{"compound": "amorphous In-Ga-Zn oxide (In:Ga:Zn = 1:3:2)", "system": "Ga atom (with a share of the trapped electrons; neighbours O at 1.87, 1.89 and 1.94 Å; nearest metal Ga at 2.48 Å; 1.52 Å from the defect) at an O vacancy holding one H (charge -1; as H on metal; the missing O was bonded to 1 In and 2 Ga; nearest metals Ga at 1.5 Å, Ga at 1.7 Å, In at 2.7 Å, Zn at 3.1 Å and In at 3.5 Å)", "method": "LAK ΔSCF on r2SCAN geometries", "remark": "not checked against measurements; a learned potential made the glass; metals trap two of the electrons, and in HSE06 such forms are almost never as stable as charge +1; without the cell's charged background, about 0.2 eV higher per unit of positive charge", "Ga 2p core-level shift (CLS) from the mean Ga binding energy in the pristine film [eV]": -0.45}
{"compound": "amorphous In-Ga-Zn-O (In:Ga:Zn = 2:1:1)", "system": "metal atom (of those within 4 Å) whose 1s level changes most at an O vacancy (charge +2)", "method": "r2SCAN ΔSCF", "remark": "not checked against measurements; a learned potential made the glass; without the cell's charged background, about 0.2 eV higher per unit of positive charge; some sites include a lasting rearrangement of the glass", "Ga 2p binding energy minus its mean value in the defect-free film (averaged over 4 Ga sites) [eV]": 0.42, "Ga 2p CLS (min. of 4 Ga sites, site BE minus average Ga BE in the defect-free film) [eV]": -0.14, "Ga 2p core-level shift (CLS) from the mean Ga 2p BE of the defect-free film, maximum across the 4 sites that are Ga [eV]": 0.94, "In 3d binding energy minus its mean value in the defect-free film (averaged over 13 In sites) [eV]": 0.43, "In 3d CLS (min. of 13 In sites, site BE minus average In BE in the defect-free film) [eV]": -0.77, "In 3d core-level shift (CLS) from the mean In 3d BE of the defect-free film, maximum across the 13 sites that are In [eV]": 0.81}
{"compound": "amorphous In-Ga-Zn oxide (In:Ga:Zn = 2:3:1)", "system": "Ga atom (neighbours O at 1.85, 1.86 and 1.86 Å; H at 1.61 Å; nearest metal Ga at 3.08 Å; 1.61 Å from the defect) at an O vacancy holding one H (charge +1; as H on metal; the missing O was bonded to 1 In, 2 Ga and 1 Zn; nearest metals Ga at 2.0 Å, Ga at 2.2 Å, Zn at 2.2 Å, In at 2.6 Å and Ga at 2.9 Å)", "method": "r2SCAN ΔSCF", "remark": "not checked against measurements; a learned potential made the glass; includes a lasting rearrangement of the glass; without the cell's charged background, about 0.2 eV higher per unit of positive charge", "Ga 2p core-level shift (CLS) from the mean Ga binding energy in the pristine film [eV]": 0.13}
{"compound": "amorphous InGaZnO4", "system": "Ga atom (with a share of the trapped electrons; neighbours O at 1.85, 1.86 and 1.93 Å; nearest metal In at 2.73 Å; 1.71 Å from the defect) at an O vacancy (charge 0; the missing O was bonded to 2 In and 1 Ga; nearest metals In at 1.4 Å, Ga at 1.7 Å, In at 2.2 Å, Ga at 3.7 Å and Ga at 3.7 Å)", "method": "LAK ΔSCF on r2SCAN geometries", "remark": "not checked against measurements; a learned potential made the glass", "Ga 2p core-level shift (CLS) from the mean Ga binding energy in the pristine film [eV]": -0.05}
{"compound": "amorphous Ga2O3", "system": "Ga atom (neighbours O at 1.87, 1.91, 1.91 and 2.01 Å; H at 1.72 Å; nearest metal Ga at 2.86 Å; 1.72 Å from the defect) at an O vacancy holding one H (charge -1; as H on metal; the missing O was bonded to 3 Ga; nearest metals Ga at 1.8 Å, Ga at 1.9 Å, Ga at 2.4 Å, Ga at 3.3 Å and Ga at 3.6 Å)", "method": "LAK ΔSCF on r2SCAN geometries", "remark": "not checked against measurements; a learned potential made the glass; metals trap two of the electrons, and in HSE06 such forms are almost never as stable as charge +1; without the cell's charged background, about 0.2 eV higher per unit of positive charge", "Ga 2p core-level shift (CLS) from the mean Ga binding energy in the pristine film [eV]": 0.39}
{"compound": "SiO2 on polar-face GaN", "system": "Ga atom (bonded to 1 H at 1.88 Å and 4 N at 1.97 to 2.00 Å; bonded to the added H; 4.0 Å into the GaN from the interface at the N face (000-1) of GaN) at interstitial H (charge -1; 4.6 Å into the GaN from the interface at the N face (000-1) of GaN) in a stack", "method": "HSE06 ΔSCF", "remark": "atoms' shifts narrowly missed their lab check; one small model of the interface", "Ga 2p CLS vs. the same atom with the defect absent [eV]": -0.66}
{"compound": "pseudomorphic In0.5Ga0.5As on InP(001)", "system": "Ga atom (bonded to 4 As at 2.48 Å; 2.2 Å into the In0.5Ga0.5As from the interface) in a stack", "method": "PBEsol ΔSCF on HSE06 geometries", "remark": "atoms' shifts narrowly missed their lab check; one small model of the interface; the alloy is an ordered stand-in", "core-level shift (CLS) of Ga 2p from its mean binding energy at interior sites of the In0.5Ga0.5As [eV]": 0.01, "Ga 2p core-level shift in the initial-state approximation, referenced to the mean line inside the In0.5Ga0.5As [eV]": 0.00, "screening contribution to the Ga 2p binding energy shift relative to the average in the In0.5Ga0.5As interior [eV]": 0.01}
{"compound": "amorphous In-Ga-Zn-O (In:Ga:Zn = 1:2:1)", "system": "Ga atom (with a share of the trapped electrons; neighbours O at 1.83, 1.90 and 1.91 Å; nearest metal In at 2.64 Å; 2.0 Å from the defect) at an O vacancy (charge 0; the missing O was bonded to 3 In and 1 Ga; nearest metals In at 1.3 Å, Ga at 2.0 Å, In at 2.4 Å, In at 2.5 Å and Zn at 3.1 Å)", "method": "LAK ΔSCF on r2SCAN geometries", "remark": "not checked against measurements; a learned potential made the glass", "Ga 2p core-level shift (CLS) from the mean Ga binding energy in the pristine film [eV]": -0.15}
{"compound": "zinc-blende GaAs", "system": "O interstitial defect, charge -2, atom: Ga with 1 O at 2.06 Å and 4 As at 2.45 to 2.70 Å, 2.1 Å from the defect", "method": "r2SCAN ΔSCF", "remark": "such values missed their lab check, which had only other elements; one k-point can split like atoms by about 0.3 eV", "Ga 2p binding energy shift with respect to the pristine bulk [eV]": -0.77, "Ga 2p initial-state CLS vs. defect-free bulk [eV]": -0.89, "final-state contribution to the Ga 2p core-level shift relative to the perfect crystal [eV]": 0.12}
{"compound": "amorphous gallium zinc oxide with an atomic Ga:Zn ratio of 5:1", "system": "Ga atom (with a share of the trapped electrons; neighbours O at 1.87, 1.90 and 1.92 Å; nearest metal Ga at 2.47 Å; 3.35 Å from the defect) at interstitial H (charge -1; as a hydroxyl; nearest metals Ga at 2.4 Å, Ga at 2.4 Å, Zn at 2.9 Å, Ga at 2.9 Å and Ga at 3.3 Å)", "method": "r2SCAN ΔSCF", "remark": "not checked against measurements; a learned potential made the glass; metals trap two of the electrons, and in HSE06 such forms are almost never as stable as charge +1; without the cell's charged background, about 0.2 eV higher per unit of positive charge", "Ga 2p core-level shift (CLS) from the mean Ga binding energy in the pristine film [eV]": -0.51}
{"compound": "amorphous indium gallium oxide with an atomic In:Ga ratio of 2:1", "system": "Ga atom (neighbours O at 1.77, 1.83, 1.87 and 1.91 Å; nearest metal In at 2.65 Å; 2.71 Å from the defect) at an O vacancy (charge +2; the missing O was bonded to 2 In and 2 Ga; nearest metals Ga at 2.2 Å, In at 2.6 Å, In at 2.7 Å, Ga at 2.7 Å and Ga at 3.4 Å)", "method": "LAK ΔSCF on r2SCAN geometries", "remark": "not checked against measurements; a learned potential made the glass; without the cell's charged background, about 0.2 eV higher per unit of positive charge", "Ga 2p core-level shift (CLS) from the mean Ga binding energy in the pristine film [eV]": 0.25}
{"compound": "amorphous In-Ga-Zn-O (In:Ga:Zn = 1:3:6)", "system": "Ga atom (with a share of the trapped electrons; neighbours O at 1.84, 1.87 and 1.93 Å; nearest metal Ga at 2.37 Å; 5.21 Å from the defect) at an O vacancy holding one H (charge -1; as H on metal; the missing O was bonded to 1 Ga and 3 Zn; nearest metals Ga at 1.8 Å, Zn at 1.9 Å, Zn at 2.2 Å, Zn at 2.6 Å and Zn at 3.3 Å)", "method": "HSE06 ΔSCF on r2SCAN geometries", "remark": "not checked against measurements; a learned potential made the glass; metals trap two of the electrons, and in HSE06 such forms are almost never as stable as charge +1; without the cell's charged background, about 0.2 eV higher per unit of positive charge", "Ga 2p core-level shift (CLS) from the mean Ga binding energy in the pristine film [eV]": -0.60}
{"compound": "amorphous indium gallium oxide with an atomic In:Ga ratio of 1:5", "system": "Ga atom (neighbours O at 1.93, 1.97, 1.98 and 2.00 Å; H at 1.62 Å; nearest metal Ga at 2.99 Å; 1.62 Å from the defect) at an O vacancy holding one H (charge -1; as H on metal; the missing O was bonded to 3 Ga; nearest metals Ga at 1.6 Å, In at 1.8 Å, Ga at 2.1 Å, Ga at 3.1 Å and Ga at 3.4 Å)", "method": "HSE06 ΔSCF on r2SCAN geometries", "remark": "not checked against measurements; a learned potential made the glass; metals trap two of the electrons, and in HSE06 such forms are almost never as stable as charge +1; without the cell's charged background, about 0.2 eV higher per unit of positive charge", "Ga 2p core-level shift (CLS) from the mean Ga binding energy in the pristine film [eV]": 0.13}
{"compound": "zinc-blende GaP", "space_group": "F-43m", "system": "P self-interstitial, charge +1, atom: Ga with 3 P at 2.22 to 2.26 Å, 2.2 Å from the defect", "method": "r2SCAN ΔSCF", "remark": "such values missed their lab check, which had only other elements", "Ga 2p binding energy shift with respect to the pristine bulk [eV]": 0.62, "Ga 2p initial-state CLS vs. defect-free bulk [eV]": 0.74, "final-state contribution to the Ga 2p core-level shift relative to the perfect crystal [eV]": -0.12}
{"compound": "amorphous In-Ga-Zn-O (In:Ga:Zn = 1:4:1)", "system": "Ga atom (neighbours O at 1.85, 1.85, 1.89 and 1.89 Å; nearest metal Ga at 2.98 Å; 2.15 Å from the defect) at an O vacancy (charge +2; the missing O was bonded to 1 In and 2 Ga; nearest metals Ga at 1.7 Å, Ga at 2.1 Å, In at 2.8 Å, Zn at 3.0 Å and Ga at 3.4 Å)", "method": "LAK ΔSCF on r2SCAN geometries", "remark": "not checked against measurements; a learned potential made the glass; without the cell's charged background, about 0.2 eV higher per unit of positive charge", "Ga 2p core-level shift (CLS) from the mean Ga binding energy in the pristine film [eV]": 0.71}
{"compound": "amorphous In-Ga-Zn-O (In:Ga:Zn = 4:2:3)", "system": "Ga atom (neighbours O at 1.81, 1.87 and 1.93 Å; H at 1.56 Å; nearest metal Zn at 2.87 Å; 1.56 Å from the defect) at an O vacancy holding one H (charge +1; as H on metal; the missing O was bonded to 1 In, 1 Ga and 1 Zn; nearest metals Ga at 1.9 Å, Zn at 2.3 Å, In at 2.6 Å, Zn at 3.0 Å and In at 3.5 Å)", "method": "r2SCAN ΔSCF", "remark": "not checked against measurements; a learned potential made the glass; without the cell's charged background, about 0.2 eV higher per unit of positive charge", "Ga 2p core-level shift (CLS) from the mean Ga binding energy in the pristine film [eV]": 0.21}